Computed values

Task: estimate the r²SCAN result for Mg$_3$ZnIn$_2$ (space group Ibam, orthorhombic).
Answer: mean net atomic charge of Mg from Bader analysis 1.44 e, mean net atomic charge of Zn from Bader analysis -0.43 e and mean net atomic charge of In from Bader analysis -1.94 e

Task: estimate the r²SCAN result for ULi₆S₆ (space group R-3m, rhombohedral).
Answer: mean net atomic charge of Li from Bader analysis 0.89 e, mean net atomic charge of U from Bader analysis 2.24 e and mean net atomic charge of S from Bader analysis -1.26 e

Q: What does r²SCAN give for NbPd$_2$Cu (space group I4/mmm, tetragonal)?
A: The mean net atomic charge of Nb from Bader analysis is 1.39 e, the mean net atomic charge of Pd from Bader analysis is -0.62 e and the mean net atomic charge of Cu from Bader analysis is -0.14 e.

Task: estimate the r2SCAN+rVV10 result for Y2Te3 (space group R-3).
Answer: mean net atomic charge of Y from Bader analysis 1.86 e and mean net atomic charge of Te from Bader analysis -1.24 e

Task: estimate the r²SCAN result for CrGa (space group R$\bar{3}$m, rhombohedral).
Answer: mean net atomic charge of Cr from Bader analysis 0.38 e and mean net atomic charge of Ga from Bader analysis -0.38 e

Q: What does r²SCAN give for Y3Au2Al7 (space group Cmmm)?
A: The mean net atomic charge of Y from Bader analysis is 1.56 e and the mean net atomic charge of Au from Bader analysis is -3.51 e.

Task: estimate the r²SCAN result for Nb$_2$WMn (space group P4/mmm, tetragonal).
Answer: mean net atomic charge of Nb from Bader analysis 0.59 e, mean net atomic charge of W from Bader analysis -0.77 e and mean net atomic charge of Mn from Bader analysis -0.41 e

Task: estimate the r²SCAN result for Mn$_2$FeAl (space group P4mm, tetragonal).
Answer: mean net atomic charge of Mn from Bader analysis -0.07 e, mean net atomic charge of Fe from Bader analysis -0.55 e and mean net atomic charge of Al from Bader analysis 0.68 e

Task: estimate the r²SCAN result for LaIr$_3$Ge$_2$ (space group P6/mmm, hexagonal).
Answer: mean net atomic charge of La from Bader analysis 1.71 e, mean net atomic charge of Ir from Bader analysis -0.83 e and mean net atomic charge of Ge from Bader analysis 0.39 e

Task: estimate the r2SCAN+rVV10 result for C$_{12}$H$_{14}$O$_4$S (space group P2$_1$, monoclinic).
Answer: mean net atomic charge of C from Bader analysis 0.18 e, mean net atomic charge of H from Bader analysis 0.10 e, mean net atomic charge of O from Bader analysis -1.22 e and mean net atomic charge of S from Bader analysis 1.32 e

Task: estimate the r²SCAN result for WFe$_2$Ni$_6$ (space group C2/m, monoclinic).
Answer: mean net atomic charge of W from Bader analysis 0.62 e, mean net atomic charge of Fe from Bader analysis 0.30 e and mean net atomic charge of Ni from Bader analysis -0.20 e

Q: What does r²SCAN give for Mg$_3$Pt$_2$Si$_2$ (space group Pbcm, orthorhombic)?
A: The mean net atomic charge of Mg from Bader analysis is 1.62 e, the mean net atomic charge of Pt from Bader analysis is -2.54 e and the mean net atomic charge of Si from Bader analysis is 0.12 e.

Q: What does r²SCAN give for TiAgSn (space group P6$_3$/mmc, hexagonal)?
A: The mean net atomic charge of Ti from Bader analysis is 1.08 e, the mean net atomic charge of Ag from Bader analysis is -0.66 e and the mean net atomic charge of Sn from Bader analysis is -0.42 e.

Q: What does r²SCAN give for La4Y3In4 (space group Immm)?
A: The mean net atomic charge of La from Bader analysis is 0.72 e, the mean net atomic charge of Y from Bader analysis is 1.36 e and the mean net atomic charge of In from Bader analysis is -1.73 e.

Task: estimate the r2SCAN+U+rVV10 result for Rb$_3$Mn$_2$GeBr$_9$ (space group P$\bar{3}$m1, trigonal).
Answer: mean net atomic charge of Rb from Bader analysis 0.88 e, mean net atomic charge of Mn from Bader analysis 1.36 e, mean net atomic charge of Ge from Bader analysis 1.04 e and mean net atomic charge of Br from Bader analysis -0.71 e

Task: estimate the r²SCAN result for La2Mg6Si3 (space group P-62m).
Answer: mean net atomic charge of La from Bader analysis 1.40 e and mean net atomic charge of Si from Bader analysis -2.87 e

Q: What does r²SCAN give for Pt2AuZn6 (space group Immm)?
A: The mean net atomic charge of Pt from Bader analysis is -1.09 e, the mean net atomic charge of Au from Bader analysis is -0.85 e and the mean net atomic charge of Zn from Bader analysis is 0.50 e.

Q: What does r²SCAN give for Al₈Co₂Ce (space group Pbam, orthorhombic)?
A: The mean net atomic charge of Ce from Bader analysis is 1.15 e, the mean net atomic charge of Co from Bader analysis is -4.44 e and the mean net atomic charge of Al from Bader analysis is 0.97 e.

Q: What does r²SCAN give for LuNi$_2$Al$_3$ (space group P6/mmm, hexagonal)?
A: The mean net atomic charge of Lu from Bader analysis is 1.63 e, the mean net atomic charge of Ni from Bader analysis is -2.66 e and the mean net atomic charge of Al from Bader analysis is 1.23 e.

Task: estimate the r²SCAN result for TaNb$_2$B$_6$ (space group P6/mmm, hexagonal).
Answer: mean net atomic charge of Ta from Bader analysis 1.55 e, mean net atomic charge of Nb from Bader analysis 1.40 e and mean net atomic charge of B from Bader analysis -0.73 e

Task: estimate the r²SCAN result for Fr$_4$Mg$_3$H$_{10}$ (space group Cmce, orthorhombic).
Answer: mean net atomic charge of Fr from Bader analysis 0.78 e, mean net atomic charge of Mg from Bader analysis 1.65 e and mean net atomic charge of H from Bader analysis -0.81 e

Q: What does r²SCAN give for Zr$_2$Fe$_3$Ni$_4$ (space group C2/m, monoclinic)?
A: The mean net atomic charge of Zr from Bader analysis is 1.58 e, the mean net atomic charge of Fe from Bader analysis is -0.20 e and the mean net atomic charge of Ni from Bader analysis is -0.64 e.

Q: What does r²SCAN give for SrSc$_4$Cu$_5$ (space group P4/mmm, tetragonal)?
A: The mean net atomic charge of Sr from Bader analysis is 1.16 e, the mean net atomic charge of Sc from Bader analysis is 1.49 e and the mean net atomic charge of Cu from Bader analysis is -1.42 e.

Task: estimate the r²SCAN result for Mg$_3$Rh$_3$In (space group R$\bar{3}$m, rhombohedral).
Answer: mean net atomic charge of Mg from Bader analysis 1.55 e, mean net atomic charge of Rh from Bader analysis -1.65 e and mean net atomic charge of In from Bader analysis 0.30 e

Task: estimate the r2SCAN+rVV10 result for LiSr$_2$YTe$_4$ (space group P2/m, monoclinic).
Answer: mean net atomic charge of Li from Bader analysis 0.91 e, mean net atomic charge of Sr from Bader analysis 1.46 e, mean net atomic charge of Y from Bader analysis 1.89 e and mean net atomic charge of Te from Bader analysis -1.43 e

Task: estimate the r2SCAN+rVV10 result for Cs3Sc2Br9 (space group P63/mmc).
Answer: mean net atomic charge of Cs from Bader analysis 0.86 e, mean net atomic charge of Sc from Bader analysis 1.90 e and mean net atomic charge of Br from Bader analysis -0.71 e

Task: estimate the r²SCAN result for CaZnO$_2$ (space group Pnma, orthorhombic).
Answer: mean net atomic charge of Ca from Bader analysis 1.56 e, mean net atomic charge of Zn from Bader analysis 1.23 e and mean net atomic charge of O from Bader analysis -1.39 e

Q: What does r²SCAN give for La$_6$Mg$_5$Bi (space group Cmmm, orthorhombic)?
A: The mean net atomic charge of La from Bader analysis is 0.78 e, the mean net atomic charge of Mg from Bader analysis is -0.59 e and the mean net atomic charge of Bi from Bader analysis is -1.75 e.

Task: estimate the r²SCAN result for Cs2C3HO3N3·2H2O (space group Imm2).
Answer: mean net atomic charge of Cs from Bader analysis 0.90 e, mean net atomic charge of C from Bader analysis 1.89 e, mean net atomic charge of O from Bader analysis -1.29 e, mean net atomic charge of N from Bader analysis -1.33 e and mean net atomic charge of H from Bader analysis 0.60 e

Q: What does r²SCAN give for TiFe6Al (space group P4/mmm)?
A: The mean net atomic charge of Ti from Bader analysis is 1.24 e, the mean net atomic charge of Fe from Bader analysis is -0.45 e and the mean net atomic charge of Al from Bader analysis is 1.46 e.

Q: What does r²SCAN give for TaRu$_2$ (space group Cmmm, orthorhombic)?
A: The mean net atomic charge of Ta from Bader analysis is 1.29 e and the mean net atomic charge of Ru from Bader analysis is -0.65 e.

Task: estimate the r2SCAN+U result for KSrFeAmO$_6$ (space group F$\bar{4}$3m, cubic).
Answer: mean net atomic charge of K from Bader analysis 0.84 e, mean net atomic charge of Sr from Bader analysis 1.66 e, mean net atomic charge of Fe from Bader analysis 1.96 e, mean net atomic charge of Am from Bader analysis 2.46 e and mean net atomic charge of O from Bader analysis -1.15 e